Simulation summary

At the DD-RSH-CAM level, N(O) in YAG (YAG) shows a N–O nearest-neighbour bond length for charge +5 of 1.19 Å, a distance of the N atom from the lattice site, charge +5 of 1.52 Å, a N–O nearest-neighbour bond length for charge +4 of 1.30 Å, a distance of the N atom from the lattice site, charge +4 of 1.45 Å, a N–Al nearest-neighbour bond length for charge +1 of 1.90 Å and a distance of the N atom from the lattice site, charge +1 of 0.28 Å.

According to DD-RSH-CAM, N(O) in monoclinic HZO (HfZrO4) (space group No. 4) (ordered alloy, Wyckoff position 2a, neighbors: 2 Zr + 1 Hf + 1 O, mean distance 2.21 Å) has a N–O nearest-neighbour bond length for charge +5 of 1.22 Å, a distance of the N atom from the lattice site, charge +5 of 1.85 Å, a N–O nearest-neighbour bond length for charge +4 of 1.31 Å, a distance of the N atom from the lattice site, charge +4 of 1.60 Å, a N–O nearest-neighbour bond length for charge +3 of 1.41 Å and a distance of the N atom from the lattice site, charge +3 of 1.47 Å.

At the DFT (r2SCAN) level, N(i) in cubic yttrium oxide shows a N–O nearest-neighbour bond length for charge +3 of 1.30 Å, a N–O nearest-neighbour bond length for charge +2 of 1.37 Å and a N–O nearest-neighbour bond length for charge -1 of 1.48 Å.

At the hybrid DFT (HSE06) level, interstitial N in ZrO2 (space group Pca21) shows a N–O nearest-neighbour bond length for charge +3 of 1.40 Å, a N–O nearest-neighbour bond length for charge +1 of 1.39 Å, a N–O nearest-neighbour bond length for charge 0 of 1.32 Å, a N–O nearest-neighbour bond length for charge -1 of 1.44 Å and a N–Zr nearest-neighbour bond length for charge -3 of 2.05 Å.